crystal; theory; remark; reversible work per unit area to separate the interface into two free surfaces [J/m2]; Wad (capped at 2γ_metal) [J/m2]; equilibrium wetting angle θeq [°]
Al(001) on In2O3(110) (bixbyite structure); r2SCAN+rVV10; this method failed its lab check; 1.73; 1.73; 63